Calculated properties

vdW-DF2 gives substitutional S on the N site (SN) (site 3 of 4) in Hf₂CN (Pmm2) (1/8 substitution) (remark: doubtful: it includes the strain energy of another functional's geometry) an energy of substitution of 2.3 eV. r2SCAN predicts that substitutional Se on the Te site (SeTe) in magnesium palladium telluride (MgPd₅Te) (P4/mmm) (1/4 substitution) has an energy of substitution of 0.3 eV. PET-OMat-S (machine-learned potential) predicts that substitutional Bi on the Mo site (BiMo) in Cr3Si-type Mo₃Al (1/24 substitution) has an energy of substitution of 3.4 eV. HSE06 gives Hf substituting for Ag in phi-AgIn2 (I4/mcm) (1 in 8) (remark: doubtful: it includes the strain energy of another functional's geometry) an energy of substitution of 0.5 eV. r2SCAN gives substitutional Nb on the Bi site (NbBi) (site 1 of 2) in triclinic bismuth tantalate (1/4 substitution) an energy of substitution of -1.5 eV. PBEsol predicts that substitutional Sb on the As site (SbAs) (next to 3 Hf and 3 Mn) in manganese hafnium arsenide (MnHfAs₂) (P-3m1) (1/16 substitution) has an energy of substitution of 0.8 eV. LDA predicts that Cd substituting for Co in Co (Fm-3m) (1 in 27) (remark: doubtful: it includes the strain energy of another functional's geometry) has an energy of substitution of 1.3 eV. HSE06 gives substitutional Cd on the Ca site (CdCa) (16-fold site) in intermetallic Ca₃PdZn₈ (C2/m) (1/9 substitution) an energy of substitution of 0.3 eV. r2SCAN gives substitutional F on the O site (FO) (site 4 of 4) in calcium copper tungsten oxide (CaCuW₂O₈) (P-1) (1/32 substitution) an energy of substitution of -1.3 eV. HSE06 predicts that Re substituting for W (site 1 of 3) in W3Rh5 (Amm2) (1 in 12) has an energy of substitution of 0.2 eV. OFR2 gives substitutional Pb on the In site (PbIn) in indium bismuth telluride (In₂Bi₂Te₅) (P-3m1) (1/8 substitution) (remark: doubtful: it includes the strain energy of another functional's geometry) an energy of substitution of 0.0 eV. r2SCAN+D3(BJ)-ATM gives substitutional P on the N site (PN) (site 2 of 2) in yttrium scandium nitride (Y₅ScN₆) (C2/m) (1/24 substitution) an energy of substitution of 2.4 eV.